[DFT (r2SCAN)] TlOF (space group Pnma, orthorhombic): m*_DOS (electrons) = 0.32 m0, N_c at room temperature = 4.5e+18 cm⁻³, E_CB2 − E_CB1 = 3.46 eV, hole effective mass m_h* = 2.2 m0, valence-band density-of-states effective mass = 6.4 m0, effective density of states in the valence band at room temperature = 4.1e+20 cm⁻³